Computed values

With r2SCAN, we obtain for Mg9In4 (I4/m) an ω_p of 6.55 eV, a Fermi-surface rms average of v_F of 10.1 ×10⁵ m/s, a ρλ of 12.1 ×10⁻¹⁶ Ω m², a minimum plasma frequency of 6.35 eV, a largest principal value of ω_p of 6.91 eV and a ρλ product along the best axis of 10.9 ×10⁻¹⁶ Ω m². With r2SCAN+rVV10, we obtain for K2PaNpSe4 (P2/m) an ω_p of 1.00 eV, a Fermi-surface rms average of v_F of 1.93 ×10⁵ m/s, a ρλ of 101 ×10⁻¹⁶ Ω m², a minimum plasma frequency of 0.68 eV, a largest principal value of ω_p of 1.28 eV and a ρλ product along the best axis of 67.0 ×10⁻¹⁶ Ω m².